DFT results

Crystal; Space group; Case; Functional; Remark; Sharvin conductance [G₀]; Sharvin conductance per unit area [×10¹⁵ S/m²]; Bulk-normalized ballistic conductance per area; Conductivity normalised by its bulk value at the same constant τ
PdSi; Pnma; free-standing 0.99 nm diameter [010] nanowire, 18 atoms per repeat, as Pd9Si9, 300 K, current along the wire; r²SCAN; not checked against measurements; 4.40; 0.442; 0.899; 0.614